{"formula": "diamond-cubic Ge", "sg": "Fd-3m", "case": "B on Ge's site next to a vacancy of Ge, at the measured lattice, charge 0, spin 1/2, about Cs symmetry, nucleus: Ge with 4 Ge at 2.45 to 2.47 Å, 2.47 Å from the atom with the most spin, mean of 2 alike", "xc": "DD-PBE0 on HSE06 geometries", "remark": "sensitive to the k-mesh; the isotropic part lacks core polarization", "isotropic ⁷³Ge hyperfine constant [MHz]": -7.01, "⁷³Ge dipolar hyperfine constant T (A∥ = a_iso + 2T) [MHz]": -2.05}
{"formula": "α-quartz GeO2", "sg": "P3121", "case": "vacancy of O next to a vacancy of O, charge -1, spin 1/2, about C2 symmetry, nucleus: Ge with 2 O at 1.83 Å, with the most spin", "xc": "DD-PBE0 on HSE06 geometries", "remark": "the isotropic part lacks core polarization", "isotropic ⁷³Ge hyperfine constant [MHz]": -518, "⁷³Ge dipolar hyperfine constant T (A∥ = a_iso + 2T) [MHz]": -9.98}